Calculated properties

Formula  Symmetry  Functional  Result
GaAlSb2  P3m1  GW (G₀W₀@LDA)  computed minimum direct band gap 0.693 eV
MnRu2CoGe2  P3m1  SevenNet-l3i5 (machine-learned potential)  G_VRH 35.88 GPa; Young's modulus (Voigt–Reuss–Hill average) 101.5 GPa; stiffness matrix element C11 277.0 GPa; stiffness matrix element C12 202.7 GPa; stiffness matrix element C13 149.1 GPa; stiffness matrix element C33 251.7 GPa